Simulation summary

| Formula | Space group | Case | Theory | Result |
|---|---|---|---|---|
| tetragonal Sr2Pd4Ge3As | P-4m2, tetragonal | - | r2SCAN | per-atom electron population of the occupied As(4s) states 1.7; occupied As 4s band center relative to the Fermi level -11.24 eV; per-atom electron population of the occupied As(4p) states 3.8; occupied As 4p band center relative to the Fermi level -3.47 eV |
| CeUSbN2 | I4mm | 121Sb Mössbauer spectrum | r2SCAN | antimony isomer shift referenced to InSb 0.23 mm/s; e²qQ for Sb 4.32 mm/s; main component V_zz of the EFG tensor at Sb -9.86 ×10²¹ V/m²; asymmetry parameter of the electric field gradient at Sb 0.00 |
| monoclinic ZrTiNb | C2/m, monoclinic | - | r2SCAN | per-atom electron population of the occupied Zr(4d) states 3.1; occupied Zr 4d band center relative to the Fermi level -1.55 eV; per-atom electron population of the occupied Ti(3d) states 2.8; occupied Ti 3d band center relative to the Fermi level -1.25 eV; per-atom electron population of the occupied Nb(4d) states 4.4; occupied Nb 4d band center relative to the Fermi level -1.50 eV |
| orthorhombic PdCu5Au6 | Cmmm, orthorhombic | - | r2SCAN | heat of formation -0.07 eV/atom |
| Pt5GaSn | P4/mmm | - | r2SCAN | average Bader charge of Pt -0.41 e; average Bader charge of Ga 1.04 e; average Bader charge of Sn 1.04 e |
| orthorhombic Ba5Rh | Pmma, orthorhombic | - | r2SCAN | main component V_zz of the EFG tensor at Rh 3.67 ×10²¹ V/m²; asymmetry parameter of the electric field gradient at Rh 0.47 |
| SrPtGeO6 | P-31c | - | r²SCAN + SOC | magnetic anisotropy energy density -18.8 MJ/m³; magneto-crystalline anisotropy energy E_MCA -14 meV per magnetic atom |
| tetragonal PdCuGa4 | I4/mcm, tetragonal | - | r2SCAN | plasma frequency 6.77 eV; rms band velocity at the Fermi level 8.57 ×10⁵ m/s; interconnect figure of merit ρλ 9.67 ×10⁻¹⁶ Ω m²; ħω_p,min 6.76 eV; ω_p,max 6.80 eV; resistivity–mean free path product along the best axis 9.50 ×10⁻¹⁶ Ω m² |
| Sr2IrZn3Ga4 | P-4m2 | - | r2SCAN | imaginary dielectric function ε_2 (interband only) at 0.5 eV 71; imaginary dielectric function ε_2 (interband only) at 0.75 eV 44; imaginary dielectric function ε_2 (interband only) at 1 eV 38; imaginary dielectric function ε_2 (interband only) at 1.25 eV 25; imaginary dielectric function ε_2 (interband only) at 1.5 eV 30; imaginary dielectric function ε_2 (interband only) at 2 eV 12 |
| trigonal PtAu2Sb6 | P-31m, trigonal | - | r²SCAN+rVV10 | colour parameter L* 86; CIELAB a* (+ red, − green) -3; b* (CIELAB color) 3; CIELAB chroma C* 4 |
| monoclinic Ca2Fe2Ge2C | C2/m, monoclinic | - | r2SCAN | elastic modulus c11 156 GPa; elastic modulus c12 32.7 GPa; elastic modulus c13 29.2 GPa; elastic modulus c22 148 GPa; elastic modulus c23 54.1 GPa; elastic modulus c33 135 GPa |
| monoclinic Zr2Pd2Ga3 | C2/m, monoclinic | - | r2SCAN | absolute value of eQV_zz/h at the palladium nucleus 76.5 MHz; maximum palladium nuclear quadrupole resonance (NQR) frequency 22.8 MHz |